First-principles data

* near-interface V_O in a HfO2/SiO2/Si(110) heterostructure, 0.6 Å into the amorphous SiO2 from interface 2, the first interface of SiO2 with HfO2, at a site bonded to 2 Hf + 1 Si: hybrid DFT (HSE06) (remark: one site in one model; a metastable level; not converged with the cell's size; this method missed its lab check; includes rebonding) mass-weighted displacement ΔQ between the charge states (+1/0) 16.6 amu^½ Å
* a 2-atom Cu cluster on bare WC(0001), ending in W, lowest form found, unreacted with the surface: DFT (PBEsol) (remark: the same calculation in r2SCAN+rVV10 missed its lab check) binding energy per atom against isolated adatoms (positive if bound) 0.04 eV, energy to detach one atom as an isolated adatom 0.09 eV, energy per atom relative to the bulk metal 0.28 eV, binding energy per atom against free atoms (positive if bound) 3.79 eV
* Ga-Zn-O in the amorphous phase (Ga:Zn at. ratio 5:1), O atom (bonded to 3 Ga; 3.55 Å from the defect) at interstitial H (charge +1; as a hydroxyl; nearest metals Ga at 2.4 Å, Zn at 2.4 Å, Ga at 2.6 Å, Ga at 3.1 Å and Ga at 3.2 Å): DFT (r2SCAN) (remark: not checked against measurements; a learned potential made the glass; without the cell's charged background, about 0.2 eV higher per unit of positive charge; with the core hole its sign may differ) initial-state O 1s binding-energy shift (relative to its element's mean in the defect-free film) 0.08 eV, initial-state O 1s binding-energy shift (relative to the same atom without the defect) 0.42 eV
* AlF3 in the amorphous phase, ligand transfer F* + Al(CH3)3 → CH3* + AlF(CH3)2, which hands CH3 to a top Al atom (originally bonded to 5 F), 1.39 nm^2 surface supercell: ωB97M-V//r2SCAN+rVV10 (remark: not checked against measurements; one site of one small amorphous model) adsorption energy before reaction (negative if bound) -1.09 eV, reaction energy (from the separated reactants to the separated products) -0.26 eV, reaction energy (from the separated reactants to the adsorbed products, before desorption) -1.50 eV, desorption energy of the gaseous product 1.25 eV
* amorphous Al2O3, reaction Al-O + HBr → Al-Br + H-O of one molecule with one Al-O bond, at one 1.74 Å bond picked as typical, with the attacked Al bonded to 4 O, and the leaving O to 3 Al at angles of 114° and 116° to the bond, before the molecule comes: r2SCAN+rVV10 (remark: a learned potential made the glass) Bader charge of the attacked Al 2.48 e, Bader charge of the leaving O -1.67 e
* gas-phase dissociative electron attachment e⁻ + AlCl2(StBu) → AlCl2⁻ + StBu: PBE0-D3(BJ)//ωB97X-D3(BJ) (remark: not checked against measurements) thermochemical threshold energy at 0 K 1.50 eV
* m-ZrO2, chlorine on the oxygen site neighboring fluorine on the oxygen site (ClO–FO), charge +2, on the O site with 3 Zr at 2.05 to 2.16 Å, atom: Cl with 5 Zr at 2.44 to 3.29 Å, 8 O at 2.64 to 3.03 Å and 1 F at 2.71 Å, part of the defect: DFT (r2SCAN) Bader charge of Cl (ground state) -0.68 e
* threefold-coordinated Ge atom bonded to two Ge and one O, close to the SiO2/Ge(001) interface, 0.6 Å into the Ge from interface 1, total charge 0, reaction: Ge• + H2O → Ge-OH + H: r2SCAN+rVV10 (remark: one path at one site in one model; the bonds that change differ from those named; the released atom ends up bonded, not free; not checked against measurements) reverse barrier 0.26 eV